Computed values

[PBEsol] orthorhombic Nb5V5Pd2 intermetallic (No. 51), superlattice, 2/2 stacking (remark: doubtful: two programs disagree under PBEsol): extinction coefficient at 589 nm = 3.994
[r2SCAN] tetragonal Hf2Sn intermetallic (No. 140) (remark: doubtful: two programs disagree under PBEsol): extinction coefficient at 589 nm = 2.350